Crystal  Symmetry  Case  Functional  Remark  Isotropic hyperfine constant a_iso of ¹³⁹La [MHz]  Anisotropic ¹³⁹La hyperfine coupling constant b (A∥ = a + 2b) [MHz]
hexagonal lanthana  #164  Si at the La position adjacent to a vacant La site (Si_La–Va_La), charge -1, spin 1/2, about C1 symmetry, nucleus: La with 7 O at 2.36 to 2.88 Å, 4.56 Å from the atom with the most spin  HSE06  this charge is never the stable one; the isotropic part lacks core polarization  23.9  5.41